Computed values

Crystal  Symmetry  System  Method  Remark  Result
Ba4Si2Se7S  Pm  -  PBEsol  -  bulk modulus 30 GPa
Cd4SO3  P-43m  -  PBEsol  -  volume 18.1 Å³ per atom
K2S2O5  P21/m  -2.25% biaxial strain in the (001) plane, other dimensions held  PBEsol  -  energy relative to the unstrained cell 3.824 meV/atom; mean in-plane stress, positive in tension -1.648 GPa
tungsten vanadium tantalum carbide (WV₂TaC₄)  No. 25  -  PBEsol  -  bulk modulus 339 GPa
potassium yttrium niobium oxide (KY₂NbO₆)  No. 146  -  PBEsol  -  lowest optical phonon at the zone centre (negative if imaginary) 94.26 cm⁻¹; mean electronic relative permittivity 4.150; long-wavelength refractive index (mean over directions) 2.037; birefringence (extraordinary less ordinary index) -0.058
Sr2PdAuN  P4/mmm  -  HSE06  doubtful  calculated band gap 0.23 eV
indium tantalum fluoride (InTaF₆)  No. 225  -  PBEsol  -  hole mass (harmonic mean over directions) 1.027 m_e; shear modulus (Hill average) 3.39 GPa; Young's modulus (Hill average) 9.50 GPa; elastic constant C11 34.11 GPa; elastic constant C12 6.68 GPa
ZrSi2-type HfGe₂  -  [001] axis strained uniaxially by +1%  r2SCAN  -  density of states within about 0.2 eV of the Fermi level 0.258 states/eV per atom; energy relative to the unstrained cell 1.031 meV/atom; uniaxial stress, positive in tension 1.880 GPa